* NbN on nitride planes Al·Al·Al·Al·Ga·Al·Al·Ga·Al·Al on GaN at −2.4% strain, In in channel plane 2: PBE (remark: planes in order from the GaN) sheet carrier density 16.6 10¹²/cm², minimum rumpling of a nitride plane 0.61 Å, 2D electron gas depth 3.81 Å, sub-band separation 1.04 eV